Simulation summary

CSi3 [P3m1] by PBEsol -> electronic DOS in a window of about ±0.2 eV centered on the Fermi energy 0.151 states/eV per atom
LiInO [P4/mmm], +4.5% (110) biaxial strain, out-of-plane dimension fixed by PBEsol -> electronic DOS in a window of about ±0.2 eV centered on the Fermi energy 0.178 states/eV per atom, energy relative to the unstrained structure 29.84 meV per atom, average in-plane normal stress (+ tensile, − compressive) 7.568 GPa
Al3CuNiRu3 [Amm2], under biaxial strain of +1% in the (001) plane by PBE -> electronic DOS in a window of about ±0.2 eV centered on the Fermi energy 0.945 states/eV per atom, energy relative to the unstrained structure 2.820 meV per atom, average in-plane normal stress (+ tensile, − compressive) 3.414 GPa
CoCu3 [R-3m], -4.5% biaxial strain in the (11-20) plane by WC -> electronic DOS in a window of about ±0.2 eV centered on the Fermi energy 0.668 states/eV per atom, avg. Fermi velocity vF 4.187 10⁵ m/s, degree of spin polarisation around EF -53.05 %, largest atomic spin magnetic moment 1.551 μB
NiPdSi [P3m1] by LDA -> electronic DOS in a window of about ±0.2 eV centered on the Fermi energy 0.418 states/eV per atom
Hg6TiMg [P-6m2] by r2SCAN -> electronic DOS in a window of about ±0.2 eV centered on the Fermi energy 0.617 states/eV per atom
La2CoSiO6 [P4/mmm], on the lattice of La2CoTiO6 by PBEsol -> electronic DOS in a window of about ±0.2 eV centered on the Fermi energy 0.310 states/eV per atom, degree of spin polarisation around EF -63.45 %
ZrV2W3 [Cmmm] by PBE -> electronic DOS in a window of about ±0.2 eV centered on the Fermi energy 0.914 states/eV per atom
WCrN2 [Pmm2], uniaxially strained by -1% along [010] by PW91 -> electronic DOS in a window of about ±0.2 eV centered on the Fermi energy 0.614 states/eV per atom, avg. Fermi velocity vF 3.393 10⁵ m/s
Au2CaBaSi2 [Pmm2], uniaxially strained by -1.5% along [001] by PBEsol -> electronic DOS in a window of about ±0.2 eV centered on the Fermi energy 0.566 states/eV per atom, longitudinal stress in uniaxial tension (+) or compression (−) -1.454 GPa
Nb4CN3 [Cmmm] by PBEsol -> electronic DOS in a window of about ±0.2 eV centered on the Fermi energy 0.416 states/eV per atom
ScY [P-6m2] by rSCAN -> electronic DOS in a window of about ±0.2 eV centered on the Fermi energy 1.787 states/eV per atom, avg. Fermi velocity vF 2.727 10⁵ m/s
titanium monosilicide [Cmmm], under biaxial strain of +1.5% in the (001) plane by PW91 -> electronic DOS in a window of about ±0.2 eV centered on the Fermi energy 0.619 states/eV per atom
CSi7 [R3m] by PBE -> electronic DOS in a window of about ±0.2 eV centered on the Fermi energy 0.077 states/eV per atom
NbMoSe4, sheet by PBE -> electronic DOS in a window of about ±0.2 eV centered on the Fermi energy 0.634 states/eV per atom
Sr2TiRuO6 [P4/mmm], on the lattice of Ba2TiRuO6 by PBEsol -> electronic DOS in a window of about ±0.2 eV centered on the Fermi energy 0.382 states/eV per atom, largest atomic spin magnetic moment 0.068 μB